Relaxed structures from a DFT study of interstitial Ru at the 30° Shockley partial in Si (Fd-3m)

They can include metastable forms and reference structures, such as a clean host or a free molecule. Learned potentials proposed many of the starting structures, and made any amorphous part.

The defect in the dipole's cell (RuSi576), relaxed in r2SCAN:
577
Lattice="20.5541 -18.8822 0.9265 19.5229 18.8822 -0.7957 0 0 15.3992" pbc="T T T"
Si 11.999 9.021 -0.311
Si 27.569 9.827 -0.269
Si 25.379 6.679 -0.189
Si 25.363 9.027 -0.189
Si 14.238 9.806 -0.196
Si 14.267 12.174 -0.172
Si 21.015 2.745 -0.055
Si 16.55 3.53 -0.087
Si 16.502 5.885 -0.149
Si 23.169 5.89 -0.135
Si 18.727 6.667 -0.125
Si 18.71 9.023 -0.136
Si 20.933 9.807 -0.135
Si 20.943 12.163 -0.103
Si 16.508 12.952 -0.11
Si 23.161 12.95 -0.132
Si 23.196 15.307 -0.064
Si 16.57 15.312 -0.038
Si 18.809 16.108 -0.015
Si 12.378 -0.413 0.139
Si 14.549 0.386 0.065
Si 25.74 -2.736 0.22
Si 12.423 -2.78 0.264
Si 28.092 -6.64 0.422
Si 10.29 -6.035 0.434
Si 10.285 -3.727 0.436
Si 30.323 -5.81 0.543
Si 30.323 -3.397 0.497
Si 8.05 -6.724 0.554
Si 5.879 -2.773 0.672
Si 32.613 -2.712 0.852
Si 5.95 -0.391 0.85
Si 3.786 0.411 0.943
Si 39.547 -0.406 1.069
Si 37.355 0.398 1.122
Si 4.063 2.766 1.165
Si 6.332 3.531 1.245
Si 32.817 -0.369 1.281
Si 6.378 5.896 1.322
Si 33.106 3.598 1.43
Si 33.13 5.941 1.476
Si 8.628 6.646 1.522
Si 30.895 2.856 1.633
Si 28.703 6.721 1.6
Si 28.689 9.059 1.627
Si 10.887 9.827 1.586
Si 9.184 -0.625 1.717
Si 10.949 2.693 1.682
Si 13.139 5.875 1.684
Si 26.5 5.916 1.726
Si 15.361 9.026 1.742
Si 24.254 9.803 1.747
Si 24.34 2.756 1.833
Si 13.174 3.512 1.763
Si 26.536 3.566 1.765
Si 19.842 5.882 1.809
Si 15.369 6.665 1.761
Si 22.059 6.666 1.795
Si 22.039 9.019 1.787
Si 17.593 9.808 1.786
Si 17.612 12.168 1.818
Si 24.255 12.151 1.775
Si 19.84 12.954 1.831
Si 28.761 -0.338 1.905
Si 24.444 0.405 1.884
Si 17.678 2.743 1.86
Si 19.894 3.528 1.861
Si 19.891 15.311 1.904
Si 22.115 16.108 1.885
Si 15.593 -0.402 2.039
Si 22.248 -0.389 1.952
Si 11.244 0.366 2.036
Si 17.797 0.391 1.997
Si 17.962 -16.115 2.095
Si 20.188 -15.318 2.079
Si 20.17 -3.535 2.107
Si 15.724 -2.755 2.126
Si 22.382 -2.74 2.101
Si 20.24 -12.96 2.151
Si 15.819 -12.161 2.203
Si 22.471 -12.174 2.17
Si 15.822 -9.811 2.228
Si 22.491 -9.813 2.2
Si 18.038 -9.028 2.192
Si 18.016 -6.674 2.179
Si 24.723 -6.661 2.234
Si 13.572 -5.906 2.242
Si 20.233 -5.89 2.168
Si 13.526 -3.553 2.191
Si 26.88 -3.51 2.171
Si 30.859 0.588 2.243
Si 11.39 -9.064 2.346
Si 24.725 -9.029 2.252
Si 26.962 -5.877 2.338
Si 9.171 -2.884 2.328
Si 29.207 -9.854 2.407
Si 11.377 -6.726 2.37
Si 29.201 -2.774 2.447
Si 31.469 -6.676 2.478
Si 6.944 -5.956 2.499
Si 6.962 -3.617 2.547
Si 33.714 -5.912 2.673
Si 33.773 -3.548 2.746
Si 7.255 0.366 2.699
Si 36.032 -2.775 2.821
Si 2.714 -0.405 2.861
Si 0.523 0.4 2.913
Si 36.282 -0.418 3.041
Si 34.112 0.377 3.136
Si 7.476 2.706 3.153
Si 34.195 2.758 3.306
Si 32.041 6.733 3.421
Si 9.747 3.431 3.538
Si 29.834 3.753 3.531
Si 9.755 5.822 3.482
Si 29.804 6.056 3.537
Si 12 9.02 3.544
Si 27.56 0.662 3.632
Si 11.992 6.641 3.584
Si 27.583 9.811 3.582
Si 14.317 2.734 3.729
Si 27.659 2.946 3.743
Si 16.495 5.882 3.702
Si 23.18 5.886 3.718
Si 18.721 6.666 3.726
Si 25.389 6.682 3.667
Si 18.708 9.023 3.713
Si 25.367 9.03 3.662
Si 14.237 9.808 3.658
Si 20.932 9.809 3.715
Si 14.263 12.176 3.687
Si 20.947 12.166 3.745
Si 16.503 12.952 3.748
Si 23.169 12.953 3.717
Ru 27.661 -1.65 3.84
Si 25.478 -0.356 3.837
Si 21.022 2.746 3.794
Si 16.542 3.524 3.765
Si 23.23 3.532 3.763
Si 16.557 15.311 3.826
Si 23.217 15.311 3.781
Si 18.794 16.106 3.844
Si 18.95 -0.393 3.913
Si 14.436 0.384 3.947
Si 21.151 0.393 3.886
Si 21.274 -16.115 3.997
Si 16.879 -15.317 4.043
Si 23.516 -15.321 4.023
Si 19.053 -2.746 4.024
Si 12.223 -0.43 4.047
Si 16.915 -12.961 4.11
Si 23.576 -12.961 4.098
Si 19.135 -12.173 4.085
Si 19.145 -9.817 4.115
Si 21.369 -9.034 4.121
Si 21.348 -6.678 4.104
Si 16.906 -5.889 4.105
Si 23.575 -5.898 4.14
Si 16.847 -3.538 4.051
Si 23.449 -3.539 4.079
Si 12.415 -2.775 4.122
Si 25.653 -2.816 4.099
Si 25.819 -12.188 4.165
Si 12.517 -9.822 4.243
Si 25.848 -9.82 4.188
Si 14.72 -9.023 4.163
Si 14.697 -6.675 4.155
Si 28.092 -9.052 4.308
Si 28.123 -6.676 4.272
Si 10.246 -5.915 4.292
Si 10.225 -3.554 4.3
Si 8.047 -6.725 4.407
Si 30.381 -5.922 4.401
Si 30.462 -3.566 4.361
Si 5.919 -2.791 4.514
Si 6.129 -0.429 4.637
Si 32.696 -2.763 4.688
Si 3.921 0.392 4.746
Si 30.88 0.589 4.672
Si 32.949 -0.412 5.023
Si 39.49 -0.407 4.959
Si 37.296 0.394 5.023
Si 4.081 2.756 5.004
Si 6.345 3.518 5.079
Si 6.386 5.886 5.164
Si 33.126 3.6 5.25
Si 33.136 5.941 5.322
Si 30.926 2.838 5.361
Si 8.633 6.639 5.37
Si 10.921 2.679 5.547
Si 13.129 5.863 5.54
Si 28.699 6.727 5.504
Si 28.69 9.063 5.503
Si 10.891 9.806 5.458
Si 28.962 -0.496 5.597
Si 13.158 3.497 5.618
Si 26.489 5.936 5.605
Si 15.363 6.657 5.612
Si 22.06 6.667 5.642
Si 15.36 9.019 5.593
Si 22.037 9.019 5.635
Si 17.592 9.803 5.637
Si 24.252 9.801 5.599
Si 24.25 12.149 5.63
Si 17.682 2.745 5.707
Si 24.333 2.748 5.699
Si 19.897 3.529 5.71
Si 26.513 3.594 5.673
Si 19.844 5.883 5.656
Si 17.616 12.162 5.666
Si 19.845 12.952 5.679
Si 19.899 15.31 5.749
Si 22.125 16.109 5.726
Si 15.628 -0.401 5.845
Si 22.236 -0.388 5.846
Si 17.823 0.393 5.82
Si 24.435 0.391 5.793
Si 20.18 -15.318 5.936
Si 17.951 -16.118 5.954
Si 20.236 -12.96 6.004
Si 15.823 -12.16 6.049
Si 22.467 -12.171 6.022
Si 22.492 -9.811 6.049
Si 18.038 -9.028 6.045
Si 18.013 -6.675 6.034
Si 20.23 -5.892 6.024
Si 13.533 -3.556 6.04
Si 20.158 -3.537 5.969
Si 26.988 -3.515 6.022
Si 15.73 -2.754 5.969
Si 22.363 -2.738 5.995
Si 11.086 0.347 5.987
Si 15.822 -9.81 6.079
Si 24.728 -9.028 6.099
Si 24.734 -6.662 6.074
Si 13.578 -5.907 6.085
Si 11.391 -9.065 6.173
Si 11.381 -6.729 6.172
Si 26.979 -5.882 6.153
Si 29.264 -2.753 6.179
Si 29.209 -9.863 6.263
Si 9.143 -2.874 6.306
Si 31.476 -6.707 6.366
Si 6.937 -5.958 6.354
Si 6.943 -3.621 6.426
Si 33.711 -5.914 6.54
Si 33.769 -3.546 6.636
Si 36.017 -2.771 6.695
Si 2.776 -0.404 6.658
Si 0.582 0.399 6.723
Si 7.088 0.394 6.652
Si 36.143 -0.403 6.932
Si 9.138 -0.622 6.961
Si 33.929 0.414 7.033
Si 7.446 2.723 7.024
Si 34.155 2.776 7.163
Si 9.747 5.825 7.339
Si 32.029 6.712 7.268
Si 9.731 3.438 7.396
Si 29.848 3.535 7.364
Si 29.831 5.898 7.379
Si 11.989 6.633 7.443
Si 12.004 9.006 7.406
Si 27.568 9.828 7.434
Si 27.843 0.379 7.536
Si 27.664 2.739 7.536
Si 25.374 6.692 7.532
Si 25.359 9.035 7.52
Si 14.241 9.8 7.51
Si 14.272 12.167 7.538
Si 14.329 2.735 7.577
Si 21.013 2.745 7.649
Si 16.549 3.531 7.614
Si 23.22 3.534 7.617
Si 16.5 5.886 7.552
Si 23.17 5.887 7.57
Si 18.725 6.668 7.577
Si 18.709 9.024 7.565
Si 20.931 9.808 7.566
Si 20.941 12.164 7.598
Si 16.511 12.949 7.595
Si 23.16 12.952 7.57
Si 23.195 15.307 7.637
Si 25.625 -0.397 7.69
Si 16.576 15.309 7.674
Si 18.812 16.106 7.692
Si 21.287 -16.115 7.84
Si 12.376 -0.411 7.84
Si 18.907 -0.397 7.777
Si 14.548 0.388 7.766
Si 21.108 0.391 7.752
Si 16.858 -15.321 7.898
Si 23.527 -15.323 7.863
Si 23.581 -12.964 7.941
Si 19.131 -12.175 7.937
Si 16.834 -3.539 7.906
Si 23.55 -3.536 7.901
Si 19.039 -2.75 7.881
Si 25.782 -2.742 7.9
Si 16.908 -12.962 7.962
Si 25.823 -12.194 8.009
Si 19.148 -9.817 7.964
Si 25.848 -9.826 8.035
Si 14.707 -9.035 8.014
Si 21.373 -9.032 7.97
Si 14.683 -6.685 8.008
Si 21.361 -6.674 7.951
Si 16.893 -5.893 7.957
Si 23.589 -5.893 7.979
Si 12.422 -2.778 7.965
Si 12.494 -9.822 8.092
Si 28.102 -6.671 8.117
Si 10.29 -6.034 8.135
Si 10.284 -3.726 8.136
Si 28.088 -9.049 8.159
Si 30.346 -5.873 8.242
Si 30.368 -3.493 8.206
Si 8.05 -6.723 8.255
Si 5.878 -2.772 8.372
Si 32.624 -2.731 8.554
Si 5.949 -0.391 8.55
Si 3.785 0.411 8.642
Si 39.546 -0.406 8.768
Si 37.352 0.396 8.819
Si 4.062 2.765 8.864
Si 6.331 3.53 8.945
Si 32.821 -0.383 8.98
Si 6.376 5.894 9.023
Si 33.113 3.605 9.128
Si 33.133 5.944 9.175
Si 8.627 6.644 9.226
Si 30.904 2.869 9.338
Si 28.7 6.713 9.3
Si 28.689 9.053 9.327
Si 10.884 9.824 9.3
Si 9.183 -0.624 9.417
Si 10.948 2.693 9.384
Si 13.139 5.872 9.393
Si 26.506 5.888 9.426
Si 15.362 9.025 9.448
Si 24.349 2.742 9.534
Si 13.174 3.511 9.467
Si 26.551 3.529 9.468
Si 19.841 5.882 9.51
Si 15.369 6.664 9.464
Si 22.057 6.667 9.496
Si 22.038 9.02 9.487
Si 17.593 9.808 9.489
Si 24.251 9.809 9.453
Si 17.613 12.167 9.522
Si 24.254 12.155 9.478
Si 19.841 12.955 9.534
Si 28.825 -0.386 9.584
Si 24.473 0.387 9.605
Si 17.676 2.743 9.561
Si 19.892 3.529 9.563
Si 19.894 15.311 9.609
Si 22.117 16.109 9.587
Si 15.591 -0.402 9.739
Si 22.268 -0.4 9.66
Si 11.243 0.366 9.737
Si 17.795 0.39 9.698
Si 17.961 -16.117 9.795
Si 20.188 -15.32 9.779
Si 20.185 -3.536 9.805
Si 15.72 -2.756 9.827
Si 22.405 -2.753 9.805
Si 20.239 -12.962 9.851
Si 15.821 -12.159 9.902
Si 22.469 -12.178 9.869
Si 15.823 -9.81 9.928
Si 22.489 -9.818 9.898
Si 18.04 -9.027 9.892
Si 24.722 -9.039 9.947
Si 18.019 -6.674 9.878
Si 24.714 -6.676 9.924
Si 13.571 -5.908 9.942
Si 20.237 -5.89 9.868
Si 13.524 -3.555 9.892
Si 26.91 -3.524 9.891
Si 30.882 0.607 9.941
Si 11.388 -9.067 10.046
Si 26.946 -5.888 10.003
Si 9.17 -2.884 10.028
Si 29.134 -2.706 10.016
Si 29.205 -9.857 10.114
Si 11.376 -6.729 10.07
Si 31.465 -6.68 10.197
Si 6.944 -5.955 10.2
Si 6.962 -3.616 10.247
Si 33.71 -5.913 10.378
Si 7.254 0.367 10.399
Si 33.761 -3.548 10.46
Si 36.024 -2.776 10.53
Si 2.714 -0.404 10.561
Si 0.522 0.401 10.613
Si 36.287 -0.419 10.741
Si 34.121 0.381 10.829
Si 7.476 2.707 10.854
Si 34.196 2.762 11.005
Si 32.027 6.714 11.12
Si 9.746 3.433 11.241
Si 29.789 3.713 11.229
Si 9.753 5.824 11.185
Si 29.787 6.022 11.236
Si 11.989 6.645 11.29
Si 11.996 9.026 11.254
Si 27.583 9.808 11.28
Si 14.317 2.73 11.43
Si 27.65 2.765 11.4
Si 16.496 5.88 11.403
Si 23.182 5.882 11.413
Si 18.721 6.666 11.427
Si 25.393 6.671 11.359
Si 18.709 9.022 11.414
Si 25.37 9.023 11.359
Si 14.235 9.81 11.361
Si 20.932 9.81 11.415
Si 14.258 12.179 11.39
Si 20.949 12.167 11.445
Si 23.169 12.956 11.418
Si 27.692 0.395 11.49
Si 21.024 2.742 11.492
Si 16.542 3.523 11.466
Si 23.232 3.528 11.458
Si 16.5 12.954 11.45
Si 16.554 15.313 11.53
Si 23.219 15.313 11.483
Si 18.793 16.108 11.547
Si 18.951 -0.397 11.61
Si 25.518 -0.398 11.578
Si 14.433 0.382 11.647
Si 21.154 0.389 11.582
Si 21.274 -16.114 11.697
Si 16.88 -15.315 11.744
Si 23.516 -15.32 11.723
Si 16.849 -3.541 11.748
Si 19.057 -2.751 11.718
Si 12.221 -0.431 11.746
Si 16.917 -12.959 11.81
Si 23.575 -12.961 11.797
Si 19.136 -12.172 11.785
Si 19.147 -9.815 11.814
Si 21.371 -9.033 11.819
Si 21.354 -6.676 11.803
Si 16.906 -5.894 11.804
Si 23.579 -5.896 11.832
Si 23.527 -3.54 11.758
Si 12.413 -2.777 11.823
Si 25.746 -2.744 11.778
Si 25.818 -12.185 11.864
Si 12.509 -9.836 11.941
Si 25.846 -9.817 11.887
Si 14.714 -9.03 11.863
Si 14.695 -6.681 11.854
Si 28.086 -9.037 12.007
Si 28.096 -6.656 11.961
Si 10.245 -5.917 11.991
Si 10.224 -3.556 12
Si 30.344 -3.449 12.016
Si 8.047 -6.727 12.105
Si 30.335 -5.839 12.069
Si 5.921 -2.79 12.214
Si 6.129 -0.428 12.337
Si 32.632 -2.736 12.373
Si 3.922 0.394 12.446
Si 30.924 0.606 12.399
Si 32.978 -0.403 12.726
Si 39.491 -0.406 12.659
Si 37.298 0.397 12.723
Si 4.082 2.759 12.704
Si 6.345 3.523 12.78
Si 6.385 5.892 12.865
Si 33.129 3.61 12.95
Si 33.138 5.948 13.021
Si 30.928 2.859 13.059
Si 8.631 6.651 13.07
Si 10.875 9.851 13.148
Si 10.921 2.678 13.247
Si 13.13 5.861 13.24
Si 28.696 6.72 13.199
Si 28.689 9.057 13.201
Si 13.158 3.495 13.318
Si 26.536 3.549 13.324
Si 26.498 5.901 13.284
Si 15.363 6.657 13.312
Si 22.061 6.667 13.337
Si 15.361 9.02 13.292
Si 22.039 9.019 13.332
Si 17.593 9.804 13.336
Si 24.254 9.799 13.294
Si 24.252 12.147 13.328
Si 28.968 -0.357 13.359
Si 17.683 2.743 13.405
Si 24.338 2.749 13.393
Si 19.899 3.528 13.406
Si 19.845 5.882 13.354
Si 17.617 12.163 13.365
Si 19.845 12.953 13.379
Si 19.902 15.311 13.447
Si 22.127 16.111 13.426
Si 15.626 -0.404 13.542
Si 22.235 -0.4 13.538
Si 17.82 0.39 13.514
Si 24.429 0.395 13.495
Si 20.181 -15.317 13.636
Si 17.952 -16.116 13.655
Si 20.236 -12.959 13.704
Si 15.825 -12.156 13.748
Si 22.466 -12.171 13.722
Si 22.489 -9.812 13.749
Si 18.04 -9.026 13.743
Si 18.016 -6.674 13.733
Si 20.234 -5.891 13.722
Si 13.534 -3.558 13.739
Si 20.171 -3.537 13.658
Si 26.915 -3.503 13.746
Si 15.731 -2.757 13.665
Si 22.384 -2.752 13.66
Si 11.086 0.346 13.687
Si 15.824 -9.808 13.778
Si 24.723 -9.03 13.799
Si 24.719 -6.666 13.775
Si 13.577 -5.91 13.783
Si 11.389 -9.069 13.871
Si 11.38 -6.733 13.87
Si 26.953 -5.871 13.855
Si 29.148 -2.677 13.86
Si 29.202 -9.845 13.961
Si 31.442 -6.641 14.046
Si 9.143 -2.874 14.006
Si 6.938 -5.959 14.053
Si 6.944 -3.622 14.125
Si 33.695 -5.898 14.234
Si 33.732 -3.53 14.318
Si 35.996 -2.765 14.387
Si 2.776 -0.402 14.358
Si 0.583 0.401 14.424
Si 7.089 0.395 14.352
Si 36.15 -0.4 14.634
Si 9.138 -0.622 14.661
Si 33.941 0.42 14.739
Si 7.447 2.725 14.723
Si 34.156 2.781 14.862
Si 9.747 5.829 15.035
Si 32.029 6.714 14.968
Si 9.732 3.441 15.094
Si 29.844 3.541 15.064
Si 29.829 5.903 15.078
Si 11.987 6.643 15.132
Si 27.651 2.766 15.242
Si 27.813 0.418 15.29
Si 14.331 2.732 15.275
Si 23.222 3.541 15.31
Si 25.606 -0.39 15.39
Si 21.1 0.391 15.439
Si 21.288 -16.113 15.54
Si 18.901 -0.398 15.469
Si 16.859 -15.318 15.598
Si 23.529 -15.32 15.564
Si 23.582 -12.96 15.641
Si 19.131 -12.173 15.637
Si 16.838 -3.539 15.601
Si 23.523 -3.532 15.602
Si 19.043 -2.75 15.571
Si 16.908 -12.96 15.661
Si 25.825 -12.187 15.71
Si 19.147 -9.816 15.664
Si 25.848 -9.815 15.737
Si 14.708 -9.035 15.714
Si 21.372 -9.03 15.671
Si 14.683 -6.685 15.707
Si 21.36 -6.673 15.654
Si 16.894 -5.893 15.656
Si 23.588 -5.889 15.685
Si 12.494 -9.821 15.792
Si 28.086 -9.029 15.86
